With DFT (r2SCAN), we obtain for a (101̄0)-oriented film of Al3 Ir2 Pd1 Zr3 (thickness ≈ 12 Å, indices referred to the ordered cell, Ta substituted for the outermost Zr) a DOS within ~0.2 eV of E_F of 0.603 states/eV per atom.
Calculations on the (010) surface of Ag5Cu (Cm) (5.6 Å film) with hybrid DFT (HSE06) (remark: doubtful) yield a DOS within ~0.2 eV of E_F of 0.295 states/eV per atom.
Calculations on Al1 Cu2 Ti1 (101̄0) (#194) (slab thickness = 10.6 Å) with optPBE-vdW yield a DOS within ~0.2 eV of E_F of 0.645 states/eV per atom.
With DFT (PBEsol), we obtain for a (10-10) film of FePt2 (about 13 Å thick) a DOS within ~0.2 eV of E_F of 0.853 states/eV per atom, a spin polarization P close to the Fermi level of -43.55 % and a maximum local spin moment of 3.188 μB.
Calculations on the (100) surface of Cu8Ge (I4/mmm) (7.6 Å film) with hybrid DFT (HSE06) yield a DOS within ~0.2 eV of E_F of 0.290 states/eV per atom.
With r2SCAN+rVV10, we obtain for Ga4 Mn2 Y1 (1 0 1) (#139) (slab thickness = 4.0 Å) a DOS within ~0.2 eV of E_F of 0.519 states/eV per atom, a spin polarization P close to the Fermi level of 17.37 % and a maximum local spin moment of 4.218 μB.
With DFT (r2SCAN), we obtain for the (100) surface of BaZnAl3 (I-4m2) (6.7 Å film) a DOS within ~0.2 eV of E_F of 0.624 states/eV per atom.
Calculations on the (110) surface of MgTaPt2 (P4/mmm) (8.1 Å film) with HISS+SOC yield a DOS within ~0.2 eV of E_F of 0.459 states/eV per atom.
Calculations on the (10-10) surface of Li2BaMg2Si2 (R-3m) (5.2 Å film) with hybrid DFT (HSE06) yield a DOS within ~0.2 eV of E_F of 0.262 states/eV per atom.
Calculations on the (101) surface of Mg4HfAg5 (P4/mmm) (9.4 Å film) with DFT (r2SCAN) yield a DOS within ~0.2 eV of E_F of 0.459 states/eV per atom.
With DFT (r2SCAN), we obtain for the (101) surface of Ta3Mo2Rh (P4/mmm) (9.1 Å film) a DOS within ~0.2 eV of E_F of 0.791 states/eV per atom.
Calculations on Mg6 Y2 Zr1 (112̄0) (#191) (slab thickness = 8.9 Å) with DFT (LDA) yield a DOS within ~0.2 eV of E_F of 1.236 states/eV per atom.
With hybrid DFT (HSE06), we obtain for Gd1 Pd1 Tl1 (#189) a DOS within ~0.2 eV of E_F of 0.465 states/eV per atom, a spin polarization P close to the Fermi level of -9.60 % and a maximum local spin moment of 7.197 μB.
With MS-B86bl, we obtain for the (010) surface of CrIr2Rh (Ama2) (9.3 Å film) a DOS within ~0.2 eV of E_F of 1.144 states/eV per atom, a spin polarization P close to the Fermi level of 30.48 % and a maximum local spin moment of 2.696 μB.
With DFT (r2SCAN), we obtain for the (110) surface of Ti4FePd3 (P4/mmm) (6.0 Å film) a DOS within ~0.2 eV of E_F of 0.899 states/eV per atom.
With DFT (PBEsol), we obtain for Ni1 Sc3 Zn2 (1 1 0) (#123) (slab thickness = 6.8 Å) a DOS within ~0.2 eV of E_F of 1.058 states/eV per atom.
With hybrid DFT (HSE06), we obtain for L12 YPd₃ (1 1 1) (#221) (slab thickness = 11.7 Å) a DOS within ~0.2 eV of E_F of 0.264 states/eV per atom.
Calculations on Cl2 Co2 O4 Sr3 (1 0 1) (#139) (slab thickness = 7.6 Å) with DFT (r2SCAN) yield a DOS within ~0.2 eV of E_F of 0.069 states/eV per atom and a maximum local spin moment of 2.395 μB.
Calculations on a (101̄0)-oriented film of Al1 As2 Zr6 (roughly 13 angstroms thick, using the ordered phase's crystallographic axes) with optB88-vdW yield a DOS within ~0.2 eV of E_F of 1.001 states/eV per atom.
Calculations on Ta4NbW (P4/mmm) with DFT (r2SCAN) yield a DOS within ~0.2 eV of E_F of 1.084 states/eV per atom.
With DFT (LDA), we obtain for Ga1 N1 Ti3 (1 0 0) (#127) (slab thickness = 14.1 Å) a DOS within ~0.2 eV of E_F of 0.933 states/eV per atom.
With DFT (r2SCAN), we obtain for Hf1 Rh1 Sc1 Zn1 (1 1 0) (#99) (slab thickness = 6.9 Å) a DOS within ~0.2 eV of E_F of 0.812 states/eV per atom.
Calculations on Ca1 Sr8 (0 0 1) (#139) (slab thickness = 11.8 Å) with BEEF-vdW yield a DOS within ~0.2 eV of E_F of 1.340 states/eV per atom.
With DFT (r2SCAN), we obtain for a (010)-oriented film of Ag1 Ca6 Pd5 (≈15-Å-thick layer, film plane {110} in the underlying cubic frame) (remark: doubtful) a DOS within ~0.2 eV of E_F of 0.309 states/eV per atom.
Calculations on Rh2 Y1 Zn2 (1 0 0) (#127) (slab thickness = 18.0 Å) with rev-vdW-DF2 yield a DOS within ~0.2 eV of E_F of 0.399 states/eV per atom.
Calculations on the (101) surface of Sr2Cu (I4/mmm) (11.0 Å film) with HISS yield a DOS within ~0.2 eV of E_F of 0.722 states/eV per atom.
With DFT (r2SCAN), we obtain for Ge2 Ru3 V2 (112̄0) (#160) (slab thickness = 4.1 Å) a DOS within ~0.2 eV of E_F of 0.739 states/eV per atom.
With HSE06+D3(BJ), we obtain for S2 Se4 Sn2 V1 (#8) a DOS within ~0.2 eV of E_F of 0.131 states/eV per atom, a spin polarization P close to the Fermi level of 83.70 % and a maximum local spin moment of 1.526 μB.
Calculations on In8 Sn1 (1 1 0) (#139) (slab thickness = 6.8 Å) with DFT (r2SCAN) (remark: doubtful) yield a DOS within ~0.2 eV of E_F of 0.350 states/eV per atom.
Calculations on the (110) surface of RhNiAl2 (Fm-3m) (12.4 Å film) with DFT (PBEsol) yield a DOS within ~0.2 eV of E_F of 0.515 states/eV per atom.
Calculations on As2 Ba1 Ir2 (1 0 0) (#139) (slab thickness = 8.1 Å) with optB88-vdW yield a DOS within ~0.2 eV of E_F of 0.306 states/eV per atom.
With optPBE-vdW, we obtain for the (001) surface of LaFeAl4 (Pmma) (6.9 Å film) a DOS within ~0.2 eV of E_F of 0.767 states/eV per atom, a spin polarization P close to the Fermi level of -21.21 % and a maximum local spin moment of 1.285 μB.